Calculations on Ir4Co (space group R-3m) with AM05 yield a total magnetic moment per atom of 0.34 μB per atom.
With PET-OMAD-S (machine-learned potential), we obtain for Na2CsNbO4 (sodium cesium niobium oxide) (space group I-42m) (remark: without LO-TO splitting) a top zone-centre optical mode of 784 cm^-1.
Calculations on the Mn-Tl-Al compound MnTlAl2 (space group I4/mmm) with hybrid DFT (HSE06) (remark: not the ground state) yield a calculated band gap E_g of 0.00 eV.
Calculations on In2AlNSb2 (space group P3m1) with PET-MAD-S 1.6 (machine-learned potential) yield a minimum optical phonon frequency ω_min at the Γ point (imaginary modes negative) of 31.82 cm^-1.